Computed values

Compound  System  Functional  Remark  Formation energy (charge +2) [eV]
O-site vacancy in an amorphous InGaZnO4 model cooled at 270 K/ps  site mean, E_F set to the CBM, μ = ½E(O2)  HSE06 (relaxed in HSE06)  a learned potential made the glass; not checked against measurements  3.35